Simulation summary

crystal & space group & functional & main Raman peak position [cm-1] & percentage share of the strongest Raman line in the spectrum's area & Raman efficiency of the strongest peak [×10⁻⁹ per cm per sr] & total Raman scattering efficiency S [×10⁻⁹ per cm per sr] & average electronic contribution to the dielectric constant \\
\hline
Tb3WO6(BO3) & P63 & DFT-r2SCAN & 841 & 24 & 120 & 500 & 4.13 \\
Bi10Mo3O24 & C2 & DFT-r2SCAN & 877 & 20 & 650 & 3200 & 5.14 \\
T2-MgAl2C2 & #164 & DFT-r2SCAN & 388 & 84 & 690 & 830 & 7.28 \\
Pr3WO6(BO3) & P63 & DFT-r2SCAN & 820 & 18 & 100 & 590 & 4.15 \\